Calculated properties

* lanthanum cobalt germanide (LaCoGe) (P213): DFT-PBE E_form -0.57 eV atom⁻¹
* rock-salt ScN (Fm-3m): DFT-r2SCAN magnetic moment 0.00 μB/atom